Simulation summary

LAK on r2SCAN geometries run on low-density amorphous structure of InGaZnO4 at 5.24 grams per cubic centimetre, O atom (bonded to 2 Ga and 1 Zn; to 1 In, 2 Ga and 1 Zn without the defect; 3.40 Å from the defect) at an O vacancy (charge +2; the missing O was bonded to 1 In and 2 Ga; nearest metals Ga at 1.9 Å, Ga at 2.0 Å, In at 2.6 Å, In at 3.0 Å and Zn at 3.5 Å) (remark: such values missed their lab check; a learned potential made the glass) finished: nuclear quadrupole coupling constant C_Q of ¹⁷O = 4.34 MHz
transition-state theory on HSE06-D3(BJ)//r2SCAN+rVV10 with a CCSD(T) cluster correction run on β-Si3N4(0001) with a mixed termination of 6.0 OH nm⁻² and 6.0 NH nm⁻², etch step (*N)2(*NH)Si(OH) + HF(g) → (*N)(*NH)SiF(OH) + *NH (HF breaking the Si-N back bond (to *N)), 1.50 nm² surface cell (remark: r2SCAN+rVV10 missed its lab check on barriers; the surface is metastable, as it has a lower form) finished: base-10 logarithm of the reaction rate in s⁻¹ per unoccupied site, starting from the gaseous reactant at 1 Torr and 25 °C = -14.4, base-10 logarithm of the reaction rate in s⁻¹ per unoccupied site, starting from the gaseous reactant at 1 Torr and 250 °C = -7.3, base-10 logarithm of the reaction rate in s⁻¹ per unoccupied site, starting from the gaseous reactant at 1 Torr and 600 °C = -3.5, log10 of the rate constant in s⁻¹ for reaction from the adsorbed state at 25 °C = -10.8, log10 of the rate constant in s⁻¹ for reaction from the adsorbed state at 250 °C = -1.0, log10 of the rate constant in s⁻¹ for reaction from the adsorbed state at 600 °C = 4.1
r²SCAN run on fluorine interstitial (F_i) in a-In-Ga-Zn-O with In:Ga:Zn = 1:3:2, EF = E_CBM, μ = ½E(F2) (remark: a learned potential made the glass; not checked against measurements) finished: root-mean-square deviation of the formation energy from its site average, charge -1 = 0.21 eV
RPBE//rev-vdW-DF2 run on fragmentation of surface-bound CH2C(C)NH2 into surface-bound CH2CC and NH2 on the (001) face of beta-Mo2N terminated by molybdenum and nitrogen (remark: not checked against measurements; the program warned about an electronic state) finished: surface reaction energy ΔE, each adsorbate in its own cell = -0.38 eV
rev-vdW-DF2 run on Ti(C6H6)(NH2)* → Ti(C6H6)* + NH2* on N/Ti-terminated TiN(100) (remark: this method puts whole depositions too far uphill) finished: surface reaction energy ΔE, each adsorbate in its own cell = 1.41 eV
rev-vdW-DF2//r2SCAN+rVV10 run on otherwise Br-saturated Si(001)(2×1), reaction PH3(g) → PH2* + H* (dissociative adsorption) at the two atoms of one dimer (bare Si and bare Si), 2.36 nm² surface cell (remark: r2SCAN+rVV10 missed its lab check on barriers) finished: energy barrier measured from the adsorbed state = 0.65 eV, TS energy vs. separated reactants = -0.68 eV, Ea,rev = 1.57 eV
G0W0@r2SCAN + r2SCAN relaxation energies run on ZrO2 (space group Pca21), Ta on Zr's site (remark: spin-orbit coupling matters here, and is left out; less sure for a partly filled d or f shell; the host's gap may be too narrow; not converged with the cell's size; not checked against measurements) finished: (+/0) charge transition level above the VBM = 4.84 eV
r2SCAN+rVV10 run on short-circuited SrRuO3(001)/wurtzite Al0.67Sc0.33N(0001)/SrRuO3(001) capacitor with SrO-terminated electrodes, 8 cation planes thick, ordered alloy with zigzag chains of the rarer cation, cubic perovskite SrRuO3 strained to fit the film, abrupt single-domain model, polarity named as it started, at the interface that the polarization points toward (remark: not checked against measurements; the electrode is strained by up to 6.2%; the film didn't stay uniform, so its phase and any polarization are only the starting ones; an electrode reconstructed) finished: 2D density of Al(film)···O(electrode) close contacts = 4.8 per nm², shortest contact distance between film Al and electrode O atoms = 1.77 Å, average length of interfacial contacts between Al atoms of the film and O atoms of the electrode = 1.77 Å, 2D density of Sc(film)···O(electrode) close contacts = 1.2 per nm², shortest contact distance between film Sc and electrode O atoms = 1.93 Å, average length of interfacial contacts between Sc atoms of the film and O atoms of the electrode = 1.93 Å
ωB97M-V//ωB97X-D3(BJ) run on gaseous BO(OH), name: hydroxooxoboron (remark: not checked against measurements) finished: ionisation energy (vertical) = 12.32 eV, IP_ad = 11.84 eV
scalar-relativistic r2SCAN run on isolated Rb⁰–Ag⁰ atom pair, lowest-energy state found, μ > 0 for Ag(δ+) polarity finished: permanent dipole moment (PDM) at R = 0.3 Å = 2.50 D, permanent dipole moment (PDM) at R = 0.35 Å = 0.52 D, permanent dipole moment (PDM) at R = 0.4 Å = 1.05 D, permanent dipole moment (PDM) at R = 0.45 Å = -0.45 D, permanent dipole moment (PDM) at R = 0.5 Å = -2.25 D, permanent dipole moment (PDM) at R = 0.6 Å = -3.19 D
r2SCAN+SOC run on AuY (space group No. 63), r2SCAN-relaxed structure, a < c < b finished: product of bulk resistivity and electron mean free path for current along a, with constant mean free path = 14.4 ×10⁻¹⁶ Ω m², ρ₀λ product along b (constant mean free path approximation) = 21.5 ×10⁻¹⁶ Ω m², ρλ along the c axis at constant λ = 19.6 ×10⁻¹⁶ Ω m², ρ·λ (constant-MFP model, with ρ taken as 3/Tr σ) = 18.0 ×10⁻¹⁶ Ω m²
B2GP-PLYP-D3(BJ)//ωB97X-D3(BJ) run on gas-phase dissociative electron attachment e⁻ + GeH2(iPr) → GeH2⁻ + iPr (remark: not checked against measurements) finished: thermodynamic threshold (T = 0 K) = 0.88 eV
CCSD(T)//PBE0-D3(BJ) run on gas-phase reaction RhCp(vtms)(CO) → RhCp(vtms) + CO, vtms: vinyltrimethylsilane (remark: not checked against measurements) finished: BDE at 298 K = 161.9 kJ mol⁻¹
r²SCAN run on HZO (space group No. 7), (Si_Hf + V_O) complex, polar orthorhombic phase, alternating Hf/Zr (001) layers, charge state +2, O site coordinated by 2 Hf (2.04–2.14 Å) and 1 Zr (2.17 Å) (remark: such values missed their lab check) finished: initial-state O 1s core-level binding energy shift relative to the pristine crystal for an atom 3.1 Å from the defect center = 0.48 eV, initial-state O 1s core-level binding-energy shift relative to the perfect crystal (single atom 3.3 Å from the defect center, lower value of the 2 inequivalent sites at that distance) = -0.25 eV, O 1s BE(defective) − BE(pristine), initial state only, single atom, higher-valued of 2 kinds of site at 3.3 Å from the defect centre = 0.26 eV, initial-state O 1s core-level binding-energy shift relative to the perfect crystal (single atom 3.4 Å from the defect center, lower value of the 2 inequivalent sites at that distance) = 0.33 eV, O 1s BE(defective) − BE(pristine), initial state only, single atom, higher-valued of 2 kinds of site at 3.4 Å from the defect centre = 0.73 eV, initial-state O 1s core-level binding energy shift relative to the pristine crystal for an atom 3.7 Å from the defect center = 0.32 eV
ωB97X-D3(BJ) run on gaseous Mg(NH2), name: amidomagnesium finished: Hirshfeld atomic charge of Mg = 0.36 e, Hirshfeld charge on the NH2 ligand = -0.36 e, Hirshfeld ρs(Mg) = 0.94, Hirshfeld ρ_spin(NH2) = 0.06
scalar-relativistic Hartree-Fock run on isolated Li⁰–I⁰ atom pair, lowest electronic state found, relative to the separated-atom limit (remark: not checked against measurements) finished: interatomic potential at 1.4 Å = 9.041 eV, interatomic potential at 1.5 Å = 5.522 eV, interatomic potential at 1.6 Å = 2.913 eV, interatomic potential at 1.8 Å = -0.349 eV, interatomic potential at 2 Å = -1.950 eV